First-principles data

| formula | space group | case | theory | remark | log10 of the solubility in Br atoms per host atom (100 °C) | log10 of the solubility in Br atoms per host atom (400 °C) | log10 of the solubility in Br atoms per host atom (800 °C) |
|---|---|---|---|---|---|---|---|
| Pt (platinum) | #225 | Br bound to a monovacancy, equilibrium vacancies, 1 bar HBr + 1 bar H$_{2}$, compound formation excluded | PBEsol on rescaled r2SCAN geometries | not checked against measurements; run without spin, though r2SCAN would give the crystal moments | -45.6 | -26.9 | -18.1 |
| TaN (tantalum nitride) | #187 | interstitial Br, Br kicks out one N and occupies its site, HBr and H$_{2}$ partial pressures of 1 bar each, neglecting compound formation | r2SCAN | not checked against measurements; the small cell strains the interstitial, raising its energy | -172.4 | -98.0 | -63.4 |